Compound; Space group; System; Method; Calculated E_gap [eV]
ZnCd3Te4; No. 215; -; HSE06; 1.84
In2SeS; No. 186; two-dimensional structure, 3 monolayers; HSE06@PBE; 1.55
cubic spinel cadmium indate; -; -; HSE06@PBE; 2.26
AuS (gold monosulfide); No. 186; (10-10) facet, 9.9-Å-thick slab; LDA; 0.00